crystal & case & theory & remark & result \\
\hline
near-interface Ge vacancy in a pseudomorphic Si0.5Ge0.5/Si(001) heterostructure & 7.7 Å deep in Si0.5Ge0.5 from interface 1, site coordinated by 3 Ge and 1 Si & TASK & one site in one model; a nearby site is lower; a lower state of another sort isn't counted; the same calculation in HSE06 missed its lab check & ε(0/-1) − E_VBM, Si0.5Ge0.5 0.19 eV \\
interstitial H near the interface of SiO2 on Si0.5Ge0.5(001) strained to Si & 0.6 Å into the amorphous SiO2 from interface 1, bonded to 2 Si at charge +1, bonded to 1 Si at charge -1 & HSE06 & one site in one model; a metastable level; its rebonding leaves an atom further out short of a bond; this method missed its lab check & ε(+1/0) − E_VBM, Si0.5Ge0.5 0.27 eV; conduction band minimum of Si0.5Ge0.5 minus the (+1/0) charge transition level 0.47 eV; +1/0 CTL referenced to the VBM of amorphous SiO2 4.29 eV; (+1/0) charge transition level below the CBM of amorphous SiO2 3.18 eV; ε(0/-1) − E_VBM, Si0.5Ge0.5 0.09 eV; conduction band minimum of Si0.5Ge0.5 minus the (0/-1) charge transition level 0.65 eV \\